Calculated properties

rutile MgF2 (P4_2/mnm), point defect Er_Mg / DD-RSH-CAM (remark: a lower state may be missing; this method missed its lab check on levels) / emission width at 300 K (hole capture at charge 0) 0.81 eV
zircon-type HfSiO4, point defect Ag_Hf / HSE06 hybrid DFT / emission width at 300 K (hole capture at charge -3) 0.68 eV
ordered In0.5Al0.5P (P-4m2), point defect Co_In / HSE06 hybrid DFT (remark: this method missed its lab check on levels) / emission width at 300 K (electron capture at charge 0) 0.25 eV
α-quartz GeO2 (P3121), Sc on Ge's site / DD-RSH-CAM (remark: this method missed its lab check on levels) / emission width at 300 K (electron capture at charge 0) 0.82 eV